DFT results

crystal; space group; method; result
orthorhombic Ba3Sn3Zn2; Cmcm, orthorhombic; r2SCAN; "states at the Fermi level per eV per atom of its element (Ba 5d) 0.031; states at the Fermi level per eV per atom of its element (Zn 3d) 0.00; states at the Fermi level per eV per atom of its element (Sn 5s) 0.004; states at the Fermi level per eV per atom of its element (Sn 5p) 0.027"
monoclinic Cl4FFr; C2/m, monoclinic; r2SCAN; r2SCAN gap without the coupling 2.63 eV
KMgTiCl6; C2/c; r²SCAN+U+rVV10 shifted to the HSE06 gap; "refractive index at long wavelengths 1.70; electronic permittivity 2.90; refractive index at 589 nm 1.74; birefringence at long wavelengths 0.020; birefringence at 589 nm 0.024; Abbe number 29"
tetragonal Rh3Ti5; P4/mmm, tetragonal; r2SCAN; "interband ε2 (0.5 eV) 65; interband ε2 (0.75 eV) 49; interband ε2 (1 eV) 47; interband ε2 (1.25 eV) 37; interband ε2 (1.5 eV) 27; interband ε2 (2 eV) 29"
monoclinic lutetium digermanate (Lu2Ge2O7); C2/m, monoclinic; r²SCAN shifted to the HSE06 gap; "refractive index at 589 nm (at 6° from c) 1.79; refractive index at 589 nm (along b) 1.81; refractive index at 589 nm (nearly perpendicular to the bc plane) 1.82"
rhombohedral Al3F12Fr2Na; R-3m, rhombohedral; r2SCAN; "mean Bader charge (Fr) 0.96 e; mean Bader charge (Na) 0.91 e; mean Bader charge (Al) 2.64 e; mean Bader charge (F) -0.90 e"
orthorhombic Br5K2Rh; Cmcm, orthorhombic; r²SCAN+rVV10; volume 31.4 Å³/atom
monoclinic La2NdRb3S6; C2/m, monoclinic; r²SCAN+rVV10; "nearest neighbours (Nd–S) 2.87 Å; nearest neighbours (La–S) 2.91 Å; nearest neighbours (Rb–S) 3.34 Å"
rhombohedral As2MgRb4; R-3m, rhombohedral; r²SCAN+rVV10 shifted to the HSE06 gap; "refractive index at 589 nm (across c) 2.47; refractive index at 589 nm (along c) 3.23"
monoclinic C4Hf3Sc; P2/c, monoclinic; r2SCAN; "reflectance (450 nm) 38 %; reflectance (550 nm) 45 %; reflectance (633 nm) 50 %; reflectance (650 nm) 51 %"
La4NiGe3; Pmm2; r2SCAN; states at the Fermi level 0.76 per eV per atom
C16H32O4; P-1; r²SCAN+rVV10; distance to the next valence band 0.01 eV